With r²SCAN+rVV10, we obtain for RuMo2Se4 in P-1 (temperature: 780, grain: 50) a maximum directional lattice thermal conductivity at 780 K from the Boltzmann transport equation with r2SCAN of 4.13 W m⁻¹ K⁻¹, an average lattice thermal conductivity κ_L at 780 K without isotope scattering (Boltzmann transport equation, r2SCAN) of 3.80 W m⁻¹ K⁻¹, a four-phonon contribution to the total scattering rate of heat-carrying phonons at 780 K (BTE, r2SCAN) of 4.4 %, a Λ at κ_cum/κ_L = 0.5 (r2SCAN phonon BTE, 780 K) of 55.8 nm, a lattice thermal conductivity along the a axis at 780 K from the Boltzmann transport equation with r2SCAN of 3.98 W m⁻¹ K⁻¹ and a κ_L along b at 780 K (r2SCAN, phonon BTE) of 3.92 W m⁻¹ K⁻¹.